Simulation summary

Q: What does DFT (PBEsol) give for a (10-10)-oriented Mg3Ir2PdIn3 surface (space group P-62m) (6.6 Å film)?
A: The work function is 4.2 eV.

Task: estimate the HSE06 hybrid DFT result for a (001)-oriented MgYGe surface (space group I4/mmm) (15.1 Å film).
Answer: work function 3.0 eV

Q: What does r2SCAN meta-GGA give for the (100) surface of Ti2Mo2N3 (space group I4/mmm) (8.4 Å film)?
A: The work function is 3.3 eV.

Q: What does DFT (PBEsol) give for a (10-11)-oriented slab of Pd7Ag2 (about 11 Å thick ({311} on the underlying cubic axes), with Li for the outermost Ag)?
A: The work function is 4.4 eV.

Task: estimate the DFT-LDA result for a (100)-oriented ordered Zr0.25Ti0.75N surface (space group I4/mmm) (8.6 Å film).
Answer: work function 3.0 eV

Task: estimate the DFT (PBEsol) result for the (101) surface of Ti3WIr2 (space group P4/mmm) (8.8 Å film).
Answer: work function 4.2 eV

Task: estimate the HISS result for a (100)-oriented slab of WCo3 (about 8 Å thick ({0001} on the underlying hexagonal axes)) (remark: doubtful).
Answer: work function 5.0 eV

Q: What does HISS give for a (110)-oriented slab of ThSb (about 11 Å thick)?
A: The work function is 3.6 eV.

Q: What does r2SCAN+rVV10 give for a (110)-oriented Hf2TaNi surface (space group P4/mmm) (8.8 Å film)?
A: The work function is 4.3 eV.

Task: estimate the DFT (PBEsol) result for the (110) surface of MgIrRhAl (space group F-43m) (10.7 Å film).
Answer: work function 4.6 eV

Q: What does r2SCAN+D3(BJ) give for a two-dimensional crystal of BiTeSe4 (space group P2/m) (1 layer)?
A: The work function is 5.8 eV.

Task: estimate the DFT (PBEsol) result for a (100)-oriented slab of ordered Hf0.8Ti0.2C (about 7 Å thick ({310} on the underlying cubic axes)).
Answer: work function 3.6 eV

Task: estimate the DFT-LDA result for a two-dimensional crystal of NbMoSe2Te2 (space group Cm) (2 layers) (remark: doubtful).
Answer: work function 5.2 eV

Task: estimate the DFT (PBEsol) result for the (110) surface of Ta2Ru3Al (space group P4/mmm) (8.8 Å film).
Answer: work function 4.7 eV

Task: estimate the r2SCAN meta-GGA result for a (010)-oriented SrLaO4 surface (space group Cm) (10.1 Å film).
Answer: work function 4.4 eV

Task: estimate the HSE06 hybrid DFT result for a (10-10)-oriented PdRhSe3 surface (space group R-3) (7.3 Å film).
Answer: work function 5.3 eV

Q: What does DFT (PBEsol) give for a (110)-oriented Sc4ZrRu5 surface (space group P4/mmm) (4.5 Å film)?
A: The work function is 3.9 eV.

Q: What does DFT (PBEsol) give for a (0001)-oriented Mg3YSc3 surface (space group P63/m) (13.1 Å film)?
A: The work function is 3.7 eV.

Task: estimate the r2SCAN meta-GGA result for a (100)-oriented YGeS surface (space group I4/mmm) (5.6 Å film).
Answer: work function 4.2 eV

Q: What does HSE06 hybrid DFT give for a (10-11)-oriented Ba2N surface (space group R-3m) (16.8 Å film) (remark: doubtful)?
A: The work function is 2.0 eV.

Task: estimate the r2SCAN meta-GGA result for a (010)-oriented Rb4Hg2O surface (space group C2/m) (10.6 Å film).
Answer: work function 1.9 eV

Task: estimate the HSE06 hybrid DFT result for a (001)-oriented AuSn2 surface (space group C2/c) (8.6 Å film).
Answer: work function 4.5 eV

Q: What does BEEF-vdW give for the (101) surface of Hf4CuGa (space group P4/mcc) (4.0 Å film)?
A: The work function is 3.9 eV.

Task: estimate the r2SCAN meta-GGA result for a (11-20)-oriented MoAlN2 surface (space group P3m1) (7.5 Å film).
Answer: work function 3.6 eV